tetragonal YFeNiGe2 [I-4m2, No. 119]; r2SCAN; Vzz(Y): -2.71 ×10²¹ V/m²; quadrupole asymmetry parameter for yttrium: 0.04; Vzz(Fe): 1.93 ×10²¹ V/m²; quadrupole asymmetry parameter for iron: 0.11; Vzz(Ni): 0.80 ×10²¹ V/m²; quadrupole asymmetry parameter for nickel: 0.21
tetragonal FeScTeO6 [P42nm, No. 102]; r2SCAN+U; Vzz(Fe): 1.93 ×10²¹ V/m²; quadrupole asymmetry parameter for iron: 0.33; Vzz(Sc): 2.38 ×10²¹ V/m²; quadrupole asymmetry parameter for scandium: 0.03; Sc quadrupolar coupling magnitude: 12.7 MHz; highest-frequency Sc NQR line: 2.71 MHz
orthorhombic SrIrIn [Pnma, No. 62]; r2SCAN; Vzz(Sr): 3.66 ×10²¹ V/m²; quadrupole asymmetry parameter for strontium: 0.56; Sr quadrupolar coupling magnitude: 27.0 MHz; highest-frequency Sr NQR line: 4.39 MHz; Vzz(In): -4.76 ×10²¹ V/m²; quadrupole asymmetry parameter for indium: 0.65
monoclinic LiSbP4O12 [C2/c, No. 15]; r2SCAN; Vzz(Li): 0.179 ×10²¹ V/m²; quadrupole asymmetry parameter for lithium: 0.09; Li quadrupolar coupling magnitude: 0.173 MHz; highest-frequency Li NQR line: 0.087 MHz; Vzz(Sb): -7.83 ×10²¹ V/m²; quadrupole asymmetry parameter for antimony: 0.73
Fr2AgAlF6 [Fm-3m]; r2SCAN; Vzz(Fr): 0.00 ×10²¹ V/m²; Vzz(Ag): 0.00 ×10²¹ V/m²; Vzz(Al): 0.00 ×10²¹ V/m²; Vzz(F): 8.59 ×10²¹ V/m²; quadrupole asymmetry parameter for fluorine: 0.00
tetragonal LiRhP [P4/nmm, No. 129]; r2SCAN; Vzz(Li): -0.09 ×10²¹ V/m²; quadrupole asymmetry parameter for lithium: 0.00; Li quadrupolar coupling magnitude: 0.083 MHz; highest-frequency Li NQR line: 0.042 MHz; Vzz(Rh): 2.47 ×10²¹ V/m²; quadrupole asymmetry parameter for rhodium: 0.00
Sr2BeZrS5 [Cmc21]; r2SCAN; Vzz(Be): -0.33 ×10²¹ V/m²; quadrupole asymmetry parameter for beryllium: 0.78; Be quadrupolar coupling magnitude: 0.417 MHz; highest-frequency Be NQR line: 0.229 MHz; Vzz(Zr): -7.84 ×10²¹ V/m²; quadrupole asymmetry parameter for zirconium: 0.19
LiCN [Pnma]; r2SCAN; Vzz(N): -7.53 ×10²¹ V/m²; quadrupole asymmetry parameter for nitrogen: 0.04; N quadrupolar coupling magnitude: 3.72 MHz; highest-frequency N NQR line: 2.83 MHz